First-principles data

* orthorhombic Pt4Pd5Zn [Pmmm, #47], (110) facet, film thickness 9.0 Å: HSE calculated bandgap energy 0.00 eV
* Pd3AuSn, (001) film, about 9 Å thick (on the ordered crystal's own axes), with Ag for the outermost Sn: HISS calculated bandgap energy 0.00 eV
* monoclinic NbW3S8 [Pm, #6]: r2SCAN+D3(BJ) calculated bandgap energy 0.00 eV
* SrCaPtAu, (110) thin film, thickness ~8 Å, Pd replacing the outermost Au atoms: DFT-LDA calculated bandgap energy 0.00 eV
* RbMgP [P4/nmm]: HSE calculated bandgap energy 2.28 eV
* CuNiAl3 [Cmcm]: HISS (remark: doubtful: it relaxed to a cell whose proportions differ from the given one's by over 8%) calculated bandgap energy 0.00 eV
* tetragonal Sc3VRu4 [P4/mmm, #123], (110) facet, film thickness 4.4 Å: HSE calculated bandgap energy 0.00 eV
* tetragonal Nb2Ni [I4/mcm, #140], (100) facet, film thickness 6.2 Å: HSE calculated bandgap energy 0.00 eV
* trigonal YInSn [P3m1, #156], (11-20) facet, film thickness 11.4 Å: r²SCAN calculated bandgap energy 0.00 eV
* cubic AgAuPdSn [F-43m, #216], (110) facet, film thickness 18.4 Å: HISS calculated bandgap energy 0.00 eV
* trigonal PbClI [P3m1, #156], two-dimensional (2D) nanosheet, 1 ML: rev-vdW-DF2 calculated bandgap energy 2.91 eV
* tetragonal Li2SrSnSe4 [I-42m, #121]: HSE calculated bandgap energy 2.64 eV
* rhombohedral WSe3O12 [R-3, #148]: DD-r2SCANH calculated bandgap energy 2.46 eV
* Sr2ScBiO6 [P21/c], (010) surface, 8.7 Å film: HSE calculated bandgap energy 2.66 eV
* tetragonal NdNi2Sb2 [P4/nmm, #129]: HSEsol calculated bandgap energy 0.00 eV
* Cs2UI2Br4 [I4/mmm]: rMS-RPBEl calculated bandgap energy 0.42 eV
* hexagonal SrLa2Ag6 [P6/mmm, #191]: GGA-PBEsol calculated bandgap energy 0.00 eV
* Ti2PBi [P63/mmc], (11-20) surface, 9.1 Å film: r2SCAN+SOC calculated bandgap energy 0.00 eV
* hexagonal Ta2Mn3Si [P63/mmc, #194], (10-10) facet, film thickness 12.5 Å: HISS calculated bandgap energy 0.00 eV
* tetragonal lanthanum monoantimonide (LaSb) [P4/mmm, #123]: r²SCAN calculated bandgap energy 0.00 eV [lab value: LaSb (NaCl type, Fm-3m): band gap = 0 eV (a metal, no gap)]
* orthorhombic WRhPt [Imm2, #44], (100) facet, film thickness 6.8 Å: HSE calculated bandgap energy 0.00 eV
* SrAuAl [Pnma]: r2SCAN+rVV10 calculated bandgap energy 0.00 eV
* tetragonal Sc5Sb4S [I4/mmm, #139], (001) facet, film thickness 14.2 Å: HSE03 calculated bandgap energy 0.00 eV
* rhombohedral CaMgAu2 [R-3m, #166], (11-20) facet, film thickness 7.0 Å: HSEsol calculated bandgap energy 0.00 eV